Computed values

tetragonal copper manganese arsenide by r2SCAN => Mn 3d orbital occupancy per atom 5.5, occupied Mn 3d band center relative to the Fermi level -3.94 eV, Cu 3d orbital occupancy per atom 9.7, occupied Cu 3d band center relative to the Fermi level -4.00 eV, As 4s orbital occupancy per atom 1.7, occupied As 4s band center relative to the Fermi level -12.49 eV
orthorhombic La<sub>3</sub>Cu<sub>2</sub>Sn<sub>2</sub> in #71 by r2SCAN => La 5d orbital occupancy per atom 2.1, occupied La 5d band center relative to the Fermi level -1.69 eV, La 4f orbital occupancy per atom 0.1, occupied La 4f band center relative to the Fermi level -1.27 eV, Cu 3d orbital occupancy per atom 9.7, occupied Cu 3d band center relative to the Fermi level -2.95 eV